DFT results

RPBE on r²SCAN geometries predicts that Fe at an interstitial site in Ti2CN (#141) (an ordered alloy) (remark: not checked against measurements) has an E_sol(Fe) vs. bulk Fe of 5.81 eV.
PBEsol on rescaled r²SCAN geometries gives interstitial I in IrSi (Pnma) (most stable site, I taken from HI with release of H2) (remark: not checked against measurements; the lowest interstitial has a host atom off its site, which may take a high barrier to reach; the small cell strains the interstitial, raising its energy) an energy of solution ΔE_sol (ZPE not included) of 5.76 eV and an energy of solution corrected for zero-point vibrations using r2SCAN frequencies of 5.79 eV.
optB86b-vdW on r²SCAN geometries predicts that Mn substituting for Rh in RhAl (#221) (remark: not checked against measurements) has a heat of solution of manganese (references: bulk Mn and bulk Rh) of 1.46 eV.
r²SCAN gives an extra Au atom in amorphous Ti47N33O20 (relaxed from the largest voids, mean over sites) (remark: not checked against measurements; a learned potential made the glass) a solution energy with bulk gold as the reference state of 1.63 eV.
optB86b-vdW on r²SCAN geometries gives Cr substituting for Si in Pd2Si (#189) (the lowest of the inequivalent sites, rich limits set by the pure elements or spontaneous vacancies, ignoring other compounds) (remark: not checked against measurements) a solution energy of Cr under Pd-rich conditions, relative to bulk Cr of 0.51 eV and a solution energy of Cr under Si-rich conditions, relative to bulk Cr of 2.54 eV.
PBEsol on r²SCAN geometries gives Mn substituting for Nb in Nb2N (#162) (rich limits set by the pure elements or spontaneous vacancies, ignoring other compounds) (remark: not checked against measurements) a solution energy of Mn under Nb-rich conditions, relative to bulk Mn of 1.80 eV and a solution energy of Mn under N-rich conditions, relative to bulk Mn of 0.19 eV.
RPBE on r²SCAN geometries predicts that Mn on Si's site in TiSi2 (Cmcm) (the lowest of the inequivalent sites) (remark: not checked against measurements) has a heat of solution of manganese (references: bulk Mn and bulk Si) of 0.45 eV.
r²SCAN+rVV10 gives one Ne atom in a-Zr2Al2O7 (at one cell's lowest site, centred 2.55 Å from the nearest atom of the undisturbed glass, closest contact Ne to O 2.61 Å) (remark: not checked against measurements; a learned potential made the glass) a binding energy of the dissolved species in the host (free gas as zero, negative if bound) of 0.24 eV and a zero-point energy (ZPE) contribution to the energy of solution of 0.03 eV.
RPBE on r²SCAN geometries predicts that Ge substituting for Sc in ScAl (#221) (remark: not checked against measurements) has a heat of solution of germanium (references: bulk Ge and bulk Sc) of 1.25 eV.
DD-PBE0 on r²SCAN geometries predicts that interstitial Ru in amorphous WO3 (charge 0, mean over cells' lowest sites) (remark: not checked against measurements; a learned potential made the glass; charge or spin leaves the guest in some cells; the glass settled further in some cells) has a solution energy (atomic Ru reference) of -3.39 eV.
PBEsol on r²SCAN geometries predicts that In at an interstitial site in NbB2 (#191) (remark: not checked against measurements; it pushes an atom of B off its site) has an E_sol(In) vs. bulk In of 12.22 eV.
RPBE on r²SCAN geometries gives Ir on W's site in WN (Pm-3m) (remark: not checked against measurements) a heat of solution of iridium (references: bulk Ir and bulk W) of 2.13 eV.
RPBE on r²SCAN geometries predicts that Mn substituting for P in MoP (#187) (remark: not checked against measurements) has a heat of solution of manganese (references: bulk Mn and bulk P) of 2.94 eV.
PBEsol on r²SCAN geometries gives W substituting for Si in RhSi (#62) (rich limits set by the pure elements or spontaneous vacancies, ignoring other compounds) (remark: not checked against measurements) a solution energy of W under Rh-rich conditions, relative to bulk W of 2.10 eV and a solution energy of W under Si-rich conditions, relative to bulk W of 3.87 eV.
r²SCAN+rVV10 on rescaled r²SCAN geometries gives the V_Os–Br complex in OsAl (#221) (Br next to 8 Al and 6 Os, including the vacancy's formation, Br taken from HBr with release of H2, removed Os referred to the pure element) (remark: not checked against measurements) an energy of solution ΔE_sol (ZPE not included) of 4.07 eV and an energy of solution corrected for zero-point vibrations using r2SCAN frequencies of 4.06 eV.
r²SCAN predicts that Na at an interstitial site in NiSi2 (#225) (remark: not checked against measurements) has an E_sol(Na) vs. bulk Na of 3.48 eV.
PBEsol on r²SCAN geometries gives a substitutional Cd atom in Rh (#225) (remark: not checked against measurements) an E_sol(Cd) vs. bulk Cd of 0.51 eV.
r²SCAN on r²SCAN+rVV10 geometries predicts that one He atom in a-TiSi2O6 (at one cell's lowest site, centred 2.87 Å from the nearest atom of the undisturbed glass, closest contact He to O 3.11 Å) (remark: not checked against measurements; a learned potential made the glass; bonds of the glass change; counted from a lower form of the glass) has a binding energy of the dissolved species in the host (free gas as zero, negative if bound) of -0.01 eV.
PBEsol on r²SCAN geometries gives Li substituting for Ta in Ta5N6 (#193) (the lowest of the inequivalent sites) (remark: not checked against measurements) a heat of solution of lithium (references: bulk Li and bulk Ta) of -0.98 eV.
RPBE on r²SCAN geometries predicts that Zr substituting for Al in Al3Sc (#221) (rich limits set by the pure elements or spontaneous vacancies, ignoring other compounds) (remark: not checked against measurements) has a solution energy of Zr under Al-rich conditions, relative to bulk Zr of 0.98 eV and a solution energy of Zr under Sc-rich conditions, relative to bulk Zr of 0.40 eV.
RPBE on r²SCAN geometries predicts that Mo substituting for Al in PtAl2 (#225) (remark: not checked against measurements) has a heat of solution of molybdenum (references: bulk Mo and bulk Al) of 2.26 eV.
RPBE on r²SCAN geometries predicts that Si on N's site in TaN (P-62m) (remark: not checked against measurements; may not be converged with the cell's size) has a solution energy of Si relative to bulk Si and N2 of 5.57 eV.
RPBE on r²SCAN geometries predicts that interstitial Ti in amorphous Ta4N5 (relaxed from the largest voids, mean over sites) (remark: not checked against measurements; a learned potential made the glass; an estimate, as the glass settled further at some sites) has a solution energy with bulk titanium as the reference state of -1.16 eV.
RPBE on r²SCAN geometries predicts that Y substituting for W in WC (#187) (remark: not checked against measurements; may not be converged with the cell's size) has a heat of solution of yttrium (references: bulk Y and bulk W) of 3.92 eV.